First-principles data

alpha-MoTe2, neutral H interstitial, 24 atoms/cell
functional: rev-vdW-DF2
largest shift of a host atom: 0.083 Å